Calculated properties

LaYTa2O8 (P2); DFT (PBE); excess enthalpy over a mechanical mixture of P2/c YTaO$_4$ and P2/c LaTaO$_4$: 13.23 meV per atom